crystal	symmetry	functional	remark	ΔHf [eV per atom]
ordered MoSSe0.25Te0.75	Pm, no. 6	DFT-PBE	doubtful: it includes the strain energy of another functional's geometry	-0.6
VPtSe4	P-3m1, no. 164	DFT (LDA)	doubtful: it includes the strain energy of another functional's geometry	-0.5
MgMnTe2	Pmn21	DFT-PBE	not the ground state	-0.5
W3Mo3Co7	R3m, no. 160	DFT-PBE	doubtful: it includes the strain energy of another functional's geometry	0.0
InGa7Se7S	P3m1	PET-OMAD-S+D3(BJ) (machine-learned potential)	-	-0.5
ordered Hf0.5Zr0.5N	P-6m2, no. 187	PW91	-	-2.0
WMo3N4	P63mc	PET-MAD-S 1.6 (machine-learned potential)	-	-0.5
Ti7NbC4	R3m	SevenNet-l3i5 (machine-learned potential)	-	-0.7
Bi2As4SeTe8	Cm	r²SCAN+rVV10	doubtful: it includes the strain energy of another functional's geometry	-0.1
Ca6PSbCl6	P4/mmm, no. 123	DFT (r2SCAN)	doubtful: it includes the strain energy of another functional's geometry	-2.2
Ta3V2N5	Amm2, no. 38	MACE-MPA-0 (machine-learned potential)	-	-1.0
InAl2AsBi2	Cm, no. 8	DFT-PBEsol	-	0.0
ordered Sn0.25Ge0.75Se	Pm, no. 6	rSCAN	doubtful: it includes the strain energy of another functional's geometry	-0.2
KNaPdH4	I-4m2, no. 119	DFT (LDA)	doubtful: it includes the strain energy of another functional's geometry	-0.3
ordered In0.5Ga0.5P	P3m1, no. 156	DFT-PBE	-	-0.3
VFeSb	F-43m	DFT (LDA)	-	-0.2
ordered In0.75Ga0.25P0.75Sb0.25	Pm, no. 6	r²SCAN+rVV10	doubtful: it includes the strain energy of another functional's geometry	-0.3
AlBP2	P3m1, no. 156	PBE+D3	-	-0.3
YGaO3	P3m1	MACE-MPA-0+D3(BJ) (machine-learned potential)	-	-2.8
zinc-blende GeC	F-43m, no. 216	WC	doubtful: it includes the strain energy of another functional's geometry	0.4
Cd2BVO6	R3	DFT-PBEsol	-	-1.8
CuFe5Pt2	Cmmm	WC	doubtful: it includes the strain energy of another functional's geometry	-0.1
ordered Cd0.75Hg0.25Se	R-3m, no. 166	AM05	doubtful: it includes the strain energy of another functional's geometry	-0.3
PdNiAu2Sn4	P-3m1, no. 164	MACE-MPA-0 (machine-learned potential)	-	-0.3